Computed values

[HSE06] LiSr2AuO4 [P4/mmm], -1% biaxial strain in the (001) plane: volume per atom = 13.7 Å³ per atom
[PBEsol] Au2Sc3Zn [P4/mmm]: electronic density of states near the Fermi level (within about 0.2 eV) = 0.783 states/eV per atom, Voigt–Reuss–Hill shear modulus = 41.35 GPa, aggregate Young's modulus Y (VRH) = 109.5 GPa, c11 = 137.4 GPa, c12 = 87.39 GPa, c13 = 89.42 GPa